cubic Nb3Ni2Si (space group Fd-3m), (100) slab, nonmagnetic calculation by DFT (r2SCAN) => E_vac − EF 4.64 eV
orthorhombic NaSrFeF6 (space group P212121), (010) slab by r2SCAN+U => surface energy γ 0.48 J/m²
monoclinic Sr3Ge2N2 (space group P21/m) by DFT (r2SCAN) => elongation of the Wulff shape 1.29, equilibrium crystal shape (ECS) flatness 1.04, Wulff area fraction of the main facet family 22 %, weighted surface energy of the Wulff shape 0.81 J/m², formation energy at a particle size of 5 nm -0.665 eV atom⁻¹, Wadell sphericity of the Wulff polyhedron 0.93
CaMgTi2O6 (space group R3) by DFT (r2SCAN) => calculated bandgap 4.00 eV